{"formula": "wurtzite gallium nitride", "case": "manganese-calcium pair (Mn_Ga–Ca_Ga), charge -1, spin 2, about Cs symmetry, nucleus: N with 1 Mn at 1.87 Å, 2 Ga at 1.91 Å and 1 Ca at 2.26 Å, 1.87 Å from the atom with the most spin", "xc": "DD-PBE0 on HSE06 geometries", "isotropic ¹⁴N hyperfine coupling a [MHz]": -0.77, "axial ¹⁴N hyperfine coupling b (A∥ = a + 2b) [MHz]": -1.89, "quadrupole coupling eQVzz/h of ¹⁴N [MHz]": -2.19, "net spin on the atom (in its Voronoi cell) [electrons]": -0.030}
{"formula": "2H-aluminum nitride", "case": "hafnium-calcium pair (Hf_Al–Ca_Al), charge +1, spin 1/2, about C1 symmetry, nucleus: N with 3 Al at 1.90 to 1.94 Å and 1 Ca at 2.19 Å, with the most spin", "xc": "r²SCAN on HSE06 geometries", "remark": "in a test radical the isotropic part was over 25% off the all-electron value", "isotropic ¹⁴N hyperfine coupling a [MHz]": 42.7, "axial ¹⁴N hyperfine coupling b (A∥ = a + 2b) [MHz]": 33.4}